First-principles data

r2SCAN+DMFT at 600 K with no U on the anions, paramagnetic, from the conductivity under 0.5 eV gives La1 Mo1 O3 (Cmcm) (remark: as a metal, which may be false) a plasma energy ħω_p from σ1(ω) below 0.5 eV in dynamical mean-field theory of 0.78 eV.

r²SCAN gives Bi1 Cs1 Mg1 (P2₁3) a density ρ of 4.78 g cm⁻³, a formation energy with respect to competing phases of 151 meV per atom and a cohesive energy of 2.04 eV per atom.

PBEsol predicts that Hf1 N4 Sn1 Zn2 (Pc) has a bulk modulus B of 151 GPa.

B3LYP gives Li2Ti3Pd2AuInAl2 (P3m1) an ion-clamped dielectric constant of 23.24, a min. optical phonon freq. (Γ point) of 71 cm-1 and a highest optical phonon frequency for q → 0 including the nonanalytic term of 436 cm-1.

HSE06 gives Cd2 In1 Sb1 Te2 (Pmn2₁) a calculated band gap Eg of 0.96 eV.

r²SCAN predicts that Cs1 F6 Hg2 (Fm3̄m) has a current spin polarization (I_maj − I_min)/(I_maj + I_min) of 0.00 %, a minimum plasma frequency over all directions of 2.82 eV, an intraband plasma frequency maximised over crystal directions of 2.82 eV, a bulk resistivity times mean free path, ρ0λ of 29.4 10⁻¹⁶ Ω m², a ρλ along the best axis of 29.4 10⁻¹⁶ Ω m² and a ρ0λ along the worst transport axis of 29.4 10⁻¹⁶ Ω m².

HSE06 gives LaB3O6 (P21) a magnetic moment of 0.00 μB/atom.

r2SCAN+U gives O10 P2 Sr1 V2 (Fdd2) a shear modulus G of 67 GPa and an E-modulus of 168 GPa.

r2SCAN+rVV10 predicts that SiO(SeO3) (Pna21) has a density ρ of 3.28 g cm⁻³, a formation energy with respect to competing phases of 91 meV per atom and a cohesive energy of 4.94 eV per atom.

HSE06 predicts that silicon carbide (Pnnm) has a calculated lowest direct bandgap of 3.75 eV. In experiments on SiC (3C, F-43m), the smallest direct gap is 6.0 eV (298 K).

r2SCAN+U gives Mg1 Ni4 O8 (R3̄m) a thermal-conductivity-weighted median phonon mean free path Λ50 at room temperature (Boltzmann transport, r2SCAN with Hubbard U) of 76.6 nm and a relative weight of four-phonon processes in the scattering of heat-conducting phonons at room temperature (r2SCAN+U Boltzmann transport) of 2.8 %.

r²SCAN predicts that the Ag3 Sr7(101̄0) surface (P6₃mc) has a specific surface energy of 0.43 J/m2.

Boltzmann equation in PET-MAD, on a structure that the potential relaxed and DFT didn't gives Ge7 O16 Ti1 (Cmmm) (temperature: 300) a fractional four-phonon scattering rate Γ4/Γ_tot of heat-carrying phonons at room temperature from the Boltzmann transport equation (BTE) using an ML interatomic potential of 3.0 %, a Λ at κ_cum/κL = 0.5 (MLP-based phonon BTE, 300 K) of 58.0 nm, a κL along a at room temperature (MLIP, BTE) of 24.56 W/m-K, a κ_lat along the b axis at room temperature from the phonon Boltzmann equation with a machine-learned potential of 25.41 W/m-K and a lattice thermal conductivity along the c axis at room temperature (BTE, MLIP) of 31.88 W/m-K.

r2SCAN+rVV10 gives As1 P1 Zn3 (Pmm2) a mean atomic volume of 18.7 Å^3/atom.

r²SCAN predicts that the N5 Nd4 Ta1(312̄) surface (C2/m) has an E_vac − EF of 1.84 eV.

r²SCAN predicts that the Co1 P1 Rh1(100) surface (F4̄3m) (no spin) has a specific surface energy of 2.14 J/m2.